When BiCrO₃ (#167) is calculated with r²SCAN (remark: not the ground state), the lowest optical phonon at the zone centre (negative if imaginary) is -136.0 cm⁻¹.
When ordered Zr₄Al₀.₅Ga₀.₅ (#83) is calculated with HSE06, the lowest optical phonon at the zone centre (negative if imaginary) is 76.87 cm⁻¹.
When ZrPdAg (#107) is calculated with PBEsol, the lowest optical phonon at the zone centre (negative if imaginary) is 134.3 cm⁻¹, the resistivity from phonons at 300 K (in the basal plane) is 17.05 μΩ cm, the resistivity from phonons at 300 K (along c) is 19.38 μΩ cm, the electron-phonon coupling constant λ is 0.272 and the electrons' mean free path at 300 K is 9.765 nm.
We ran HSE06+D3(BJ) on YZnAsS (#166) (fixed YZnPS cell) and found that its lowest optical phonon at the zone centre (negative if imaginary) is 48.82 cm⁻¹.
We ran SevenNet-l3i5 (machine-learned potential) on K₂TeO₄ (#139) and found that its lowest optical phonon at the zone centre (negative if imaginary) is 124.4 cm⁻¹.
When Hf4Au4InGa3 (P-43m) (at 4 GPa) is calculated with HSE06, the lowest optical phonon at the zone centre (negative if imaginary) is 87.18 cm⁻¹.
When Ga₄BP₅ (#119) is calculated with PBEsol, the lowest optical phonon at the zone centre (negative if imaginary) is 79.62 cm⁻¹.
When ordered Y₃Sn₀.₅Ge₀.₅C (#225) is calculated with PBEsol, the lowest optical phonon at the zone centre (negative if imaginary) is 50.37 cm⁻¹.
When Ta₃TiW₄ (#123) is calculated with PET-OMAD-S (machine-learned potential), the lowest optical phonon at the zone centre (negative if imaginary) is 46.21 cm⁻¹.
When Zr₂SiAsTe₂ (#115) (+2.25% equibiaxial strain in (001)) is calculated with r2SCAN+D3(BJ), the lowest optical phonon at the zone centre (negative if imaginary) is 68.65 cm⁻¹.
When ordered Mg₀.₁₂₅Hg₀.₈₇₅S₀.₁₂₅Se₀.₈₇₅ (#156) is calculated with PET-OMAD-S (machine-learned potential), the lowest optical phonon at the zone centre (negative if imaginary) is 11.84 cm⁻¹.
We ran r²SCAN on Ga3B4P7 (I-4m2) and found that its lowest optical phonon at the zone centre (negative if imaginary) is 85.87 cm⁻¹.
We ran HISS on RbSrRhF6 (P312) and found that its lowest optical phonon at the zone centre (negative if imaginary) is -53.81 cm⁻¹.
When ordered Sn₀.₁Si₀.₃Ge₀.₆ (#8) (+1.12% [010]/[100] shear strain) is calculated with HSE06, the lowest optical phonon at the zone centre (negative if imaginary) is 71.65 cm⁻¹.
When stannite Cu₂CdSiTe₄ (+1% equibiaxial strain in (110)) is calculated with r²SCAN, the lowest optical phonon at the zone centre (negative if imaginary) is 45.46 cm⁻¹.
When Au₃Cu₅ (#65) (under an applied pressure of 12 GPa) is calculated with r²SCAN, the lowest optical phonon at the zone centre (negative if imaginary) is 67.40 cm⁻¹.
We ran PET-OMat-S (machine-learned potential) on InAlS₃ (#161) and found that its lowest optical phonon at the zone centre (negative if imaginary) is 82.84 cm⁻¹, its mean lattice thermal conductivity at 300 K is 2.935 W/(m K), its lattice thermal conductivity across the c axis at 300 K is 2.615 W/(m K), its lattice thermal conductivity along the c axis at 300 K is 3.575 W/(m K) and its mean lattice thermal conductivity at 300 K with a single isotope of each element is 2.939 W/(m K).
We ran MACE-MPA-0 (machine-learned potential) on YZrP₂ (#123) and found that its lowest optical phonon at the zone centre (negative if imaginary) is 100.7 cm⁻¹.
When CaMn₂P₂ (#164) (under uniaxial strain of -0.75% in the [0001] direction) is calculated with HSE06 (remark: doubtful), the lowest optical phonon at the zone centre (negative if imaginary) is 125.3 cm⁻¹.
When anhydrous copper nitroprusside (FeCuC₅N₆O) (+2.4% biaxial strain parallel to (001), zero out-of-plane strain) is calculated with r²SCAN, the lowest optical phonon at the zone centre (negative if imaginary) is 34.96 cm⁻¹.
When SrZn2Ag3 (P6/mmm) is calculated with MACE-MPA-0 (machine-learned potential), the lowest optical phonon at the zone centre (negative if imaginary) is 55.26 cm⁻¹.
When ordered AlTe₀.₂₅Se₀.₂₅S₀.₅ (#160) (under an applied pressure of 1 GPa) is calculated with rVV10, the lowest optical phonon at the zone centre (negative if imaginary) is 26.24 cm⁻¹.
We ran HSE06+D3(BJ) on Sr₂H₄SeS₃ (#8) (under uniaxial strain of -3% in the [001] direction) and found that its lowest optical phonon at the zone centre (negative if imaginary) is 27.42 cm⁻¹.
When Ca₂PdRh (#225) is calculated with PBEsol, the lowest optical phonon at the zone centre (negative if imaginary) is 92.39 cm⁻¹ and the electrons' mean free path at 300 K is 30.04 nm.